{"formula": "3C-CSi", "sg": "No. 216", "case": "fluorine interstitial, charge state +1", "xc": "r2SCAN + T-matrix", "remark": "not checked against measurements; the defect's scattering is probably a little low; a charged defect's resonance can depend on the cell's size; rough, as an atom is too loosely held to be harmonic", "ν_res, lowest resonant scattering frequency of phonons, sharp or broad, from phase shifts [THz]": 2.5}